DFT results

Task: estimate the r2SCAN+SOC result for Zr2TaRu6Al3 (Cmmm).
Answer: formation energy -0.74 eV/atom

Q: What does OFR2 give for Pt3Au2Cu (P-3m1)?
A: The formation energy is -0.04 eV/atom.